First-principles data

Mo2O11Ta2 [R-3m] by PBE+D3(BJ) → effective mass of electrons 0.71 m_0
B2FeNi [P2_1/m], -0.8% uniaxial strain along [001] by DFT (PBEsol) (remark: doubtful) → density of states within about 0.2 eV of the Fermi energy 0.361 states/eV per atom